Computed values

| Formula | Case | Functional | Remark | Result |
|---|---|---|---|---|
| V_O in amorphous Ga-Zn-O (Ga:Zn = 1:5 at. ratio) | 150-atom sample no. 6 | HSE06 (relaxed in HSE06) + transition-state theory with r2SCAN prefactors | a learned potential made the glass; not checked against measurements; corrected for the glass's own relaxation | log10 of the defect diffusion coefficient in cm²/s at 100 °C, with the Fermi level at the CBM and trapping at charge 0 -21.8; log10 of the defect diffusion coefficient in cm²/s at 200 °C, with the Fermi level at the CBM and trapping at charge 0 -17.0; log10 of the defect diffusion coefficient in cm²/s at 300 °C, with the Fermi level at the CBM and trapping at charge 0 -13.9; log10 of the defect diffusion coefficient in cm²/s at 400 °C, with the Fermi level at the CBM and trapping at charge 0 -11.7 |
| gas-phase dissociative electron attachment e⁻ + B(NH2)(NHtBu)2 → B(NHtBu)2⁻ + NH2 | - | r2SCAN-D4//ωB97X-D3(BJ) | not checked against measurements | thermodynamic energy threshold E_thr at 0 K 4.73 eV |